Computed values

* silicon dangling-bond defect with one germanium, one oxygen and one silicon neighbor close to the interface of SiO₂ on Si₀.₅Ge₀.₅(001) strained to the silicon lattice constant, 0.7 Å into the Si0.5Ge0.5 from interface 2, total charge -1, reaction: Si-H → bare Si + H in a nearby bond: HISS (remark: one path at one site in one model; more than one step, with one saddle converged; the same calculation in HSE06 missed its lab check) energy of the transition state relative to the neutral passivated site alone and an electron at the conduction edge of Si0.5Ge0.5 3.26 eV